Calculated properties

| Crystal | System | Method | Remark | Al 2p3/2 core-level shift with respect to the substrate line [eV] |
|---|---|---|---|---|
| surface-hydroxylated (0001) α-Al2O3 (areal density of bridging OH = 15.3 nm⁻²) | surface Al atom (bonded to 5 O, and to N of the adsorbate; 1.2 Å below the adsorbate-free surface's top heavy atom) beside the adsorbed product of the step OH* + aniline → NHPh* + H2O, areal coverage of 0.73 per square nanometer | HSE06 ΔSCF on r2SCAN+rVV10 geometries | the product may have lower forms | 0.20 |